Calculated properties

When W2Pt in Fm-3m (on the lattice of W2Ni) is calculated with DFT-r2SCAN, the mean nearest-neighbour distance is 2.486 Å and the ⟨dNN⟩ (Pt site, 8-fold coordination) is 2.486 Å. When AuCu3Sn4 in Pmma (+2% biaxial strain in the (001) plane) is calculated with DFT-PBEsol, the electronic DOS in a window of about ±0.4 eV centered on the Fermi energy is 0.347 states/eV per atom, the energy relative to the unstrained structure is 6.257 meV/atom and the average of the two in-plane principal stresses (tension taken as positive) is 2.635 GPa.